## (100) orthorhombic Ca2HfO4 surface (Pbam, no. 55), d_slab = 14.2 Å
HSE06 results
E_vac − E_CBM: 2.99 eV

## (100) orthorhombic K2CuVS4 surface (Fddd, no. 70), d_slab = 5.3 Å
PBEsol results
E_vac − E_CBM: 3.62 eV

## (100) tetragonal Cd4HgTe5 surface (I-4m2, no. 119), d_slab = 4.6 Å
r²SCAN+D3(BJ)-ATM results
E_vac − E_CBM: 3.61 eV

## Mg2MnI6, neutral Mg-site vacancy in a sheet, periodic cell with 36 atoms
HSE06 results
E_vac − E_CBM: 6.34 eV

## trigonal Pt2PdSe6 (P-31m, no. 162), two-dimensional (2D) nanosheet, 1-layer
PBEsol results
E_vac − E_CBM: 4.56 eV

## SrCaCr2O8 (I-4m2), (100) surface, 11.1 Å film
HSE06 results
E_vac − E_CBM: 4.38 eV

## InGa3PAs3 (R3m), (11-20) surface, 4.0 Å film
HSEsol+SOC results
E_vac − E_CBM: 3.50 eV

## tetragonal copper aluminum diselenide (CuAlSe2) (P42/m, no. 84), (101) slab, d_slab = 12.5 Å
LDA results
E_vac − E_CBM: 3.67 eV